single Ge vacancy in the near-interface region of GeO2 on (001)-oriented Ge, 0.9 Å into the Ge from interface 1, at a site bonded to 2 Ge + 2 O by TASK (remark: one site in one model; one charge is only metastable; includes a wider rearrangement of the stack; not converged with the cell's size; the same calculation in HSE06 missed its lab check) => thermodynamic transition level ε(-2/-3) relative to the Ge valence band maximum 0.94 eV